{"formula": "β-Si₃N₄(0001), surface coverage 6.0 NH₂ nm⁻² and 6.0 NH nm⁻²", "case": "reaction N-H* + RuCp2 → N-Ru(C5H5)* + CpH (first ligand exchange), surface cell area 1.50 nm²", "xc": "transition-state theory on rev-vdW-DF2//r²SCAN+rVV10", "remark": "r2SCAN+rVV10 missed its lab check on barriers; the products lie above the transition state", "log10 of the rate constant in s⁻¹ from the adsorbed state at 100 °C": -20.0, "log10 of the rate constant in s⁻¹ from the adsorbed state at 200 °C": -13.1, "log10 of the rate constant in s⁻¹ from the adsorbed state at 300 °C": -8.6, "log10 of the rate constant in s⁻¹ from the adsorbed state at 400 °C": -5.4}
{"formula": "CaF2", "sg": "Fm-3m", "case": "vacancy of F, in its lowest form at each charge", "xc": "DFT-HSE06", "remark": "the supercell may bias an open shell's anisotropy; not checked against measurements", "CTL (+1/0) referenced to the valence band edge, cell volume changed hydrostatically by -1.5% [eV]": 7.642, "CTL (+1/0) referenced to the valence band edge, cell volume changed hydrostatically by +1.5% [eV]": 7.635, "Fermi level above EV at which the stable charge state changes between +1 and 0, with -2% biaxial strain in the (001) plane [eV]": 7.593, "Fermi level above EV at which the stable charge state changes between +1 and 0, with +2% biaxial strain in the (001) plane [eV]": 7.526, "(+1/0) charge transition level above the VBM at -1% strain under uniaxial stress along [110] [eV]": 7.632, "(+1/0) charge transition level above the VBM at +1% strain under uniaxial stress along [110] [eV]": 7.624}